tetragonal AlCs2H5 (P4/mmm) | G0W0+BSE | binding energy of the lowest zero-momentum exciton: 0.898 eV | BSE refractive index at 589 nm: 1.830
monoclinic AsMg3P7Sr2 (Cm) | DFT-HSE06 (remark: doubtful: it includes the strain energy of another functional's geometry) | mixing enthalpy with respect to Cm Sr5AsP7 and Cm Mg5AsP7: 19.24 meV per atom
rhombohedral ordered In0.6Al0.4P0.6As0.4 (R3m) | DFT-r2SCAN | volume: 24.6 A^3/atom
orthorhombic Al2B4N3P3 (C222) | DFT-PBEsol (remark: doubtful: the gap is so narrow that the bands may be inverted) | CBM effective mass: 0.20 m0
cubic Cu4MgSc (F-43m), -2% axial strain in the [111] direction | OFR2 | volume: 14.0 A^3/atom
rhombohedral BaF6Sn (R-3m) | DFT-r2SCAN (remark: without LO-TO splitting) | ω_max(Γ): 585 1/cm
triclinic As3Ba3N8O6P3 (P1) | DFT-HSE06 | volume: 14.1 A^3/atom
trigonal BaBr6K2Mn (P-3m1) | MACE-MPA-0 (machine-learned potential) | highest zone-center phonon frequency of the computed cell: 172.0 1/cm
SrCoO2 (P3121) | DFT-PBEsol | volume: 14.2 A^3/atom
Ba2ZnO2I2 (C2/m) | DFT-PBEsol | volume: 26.7 A^3/atom
orthorhombic O8TaVZn3 (Cmc21) | DFT-HSE06 | computed band gap: 4.81 eV
B4N2AsP (Pm), at 3 GPa | DFT-HSE06 (remark: doubtful) | computed band gap: 0.50 eV
monoclinic ordered K0.5Na0.5MgGe2O5F (C2/m) | SevenNet-l3i5 (machine-learned potential) | lowest zone-center optical phonon frequency (negative if imaginary): 56.54 1/cm
rhombohedral Cu2MgSr (R-3m) | DFT-PBEsol | density of states within about 0.2 eV of the Fermi energy: 0.481 states/eV per atom | average vF: 6.812 10⁵ m/s | VRH shear modulus G: 18.91 GPa | VRH-averaged elastic modulus E: 49.45 GPa | C11: 87.07 GPa | C12: 48.92 GPa
Zn2HgAsI3 (Pm) | DFT-r2SCAN | density ρ: 5.358 g/cm^3 | mean nearest-neighbour distance: 2.549 Å | a: 7.160 Å | lattice parameter b: 4.473 Å | c-axis lattice parameter: 7.616 Å | lattice angle β of the conventional cell: 90.57 °
orthorhombic In4IrPtSr2 (Amm2) | DFT-PBEsol | volume: 23.6 A^3/atom